When a sheet of PtPdTe3Se (space group P3m1, #156) (1 layer) is calculated with r2SCAN+D3(BJ), the cleaving energy is 0.82 J/m2.
When a (110)-oriented MgCN2 surface (space group I-42d, #122) (12.6 Å film) is calculated with CHGNet 0.3.0 (machine-learned potential) (remark: doubtful: the cells may differ in a second way, such as a distortion that only some of them made, so their differences needn't come from the stated change), the γ_surf is 0.27 J/m2.
Experiment gives Cd0.4Zn0.6O (alloy, wurtzite, P63mc) an optical gap of 2.95 eV (direct, electrodeposited polycrystalline film, optical transmission). We ran HSE06 on ordered Cd0.4Zn0.6O (space group Imm2, #44) and found that its computed maximum gap around the Fermi energy is 1.618 eV and its computed electronic gap between occupied and empty levels is 1.618 eV.
When a (110)-oriented Y3Co2Ni surface (space group P4/mmm, #123) (7.0 Å film) is calculated with r2SCAN+rVV10, the DOS near EF (about ±0.2 eV) is 0.692 states/eV per atom, the spin polarization ratio near the Fermi energy is -12.09 % and the largest single-site spin moment (m_max) is 1.531 Bohr magnetons.
We ran rVV10 on HfTe (space group P4/nmm, #129) and found that its DOS near EF (about ±0.4 eV) is 0.709 states/eV per atom, its polycrystalline shear modulus in the Voigt-Reuss-Hill approximation is 31.03 GPa, its E_VRH is 77.43 GPa, its single-crystal elastic constant C11 is 135.8 GPa, its single-crystal elastic constant C12 is 81.66 GPa and its single-crystal elastic constant C13 is 23.22 GPa.
We ran GAM on a Zn-on-Nb substitution (Zn_Nb) (6-fold site) in Nb3Si2 (space group P4/mbm, #127) (1 in 18) (remark: doubtful: it includes the strain energy of another functional's geometry) and found that its energy of substitution is 3.07 eV.
We ran PBEsol+DMFT on FeNiAu2 (space group P4mm) and found that its largest paramagnetic-state d-shell local moment at long times is 2.539 Bohr magnetons and its largest instantaneous d-electron local moment is 2.744 Bohr magnetons.
Experiment gives Fe2O3 (R-3c) a work function of 5.4 eV. We ran AM05 on a (11-20)-oriented alpha-Fe2O3 surface (9.4 Å film) and found that its WF is 5.63 eV.